Compound, Space group, Case, Method, Remark, Result
AgCuF6, R-3, +2.4% biaxial strain in the (11-20) plane, AM05, "doubtful: a missing or small moment may come from starting with too little spin, or none", largest atomic spin magnetic moment 0.000 Bohr magnetons
KNa2P, Pmmn, +1.5% biaxial strain in the (001) plane, r2SCAN meta-GGA, -, lowest zone-center optical phonon frequency (negative if imaginary) 52.64 cm⁻¹